θ-Al<sub>2</sub>O<sub>3</sub> (space group C2/m) / PBE / CBM effective mass 0.37 m0
SnGeSSe (space group Pm) / LDA / CBM effective mass 0.44 m0
α-MgSO<sub>4</sub>, ε_[010] = -1.5%, uniaxial / r2SCAN / CBM effective mass 0.49 m0
trigonal ScGaAlN<sub>3</sub> (space group P3m1) / LDA / CBM effective mass 0.46 m0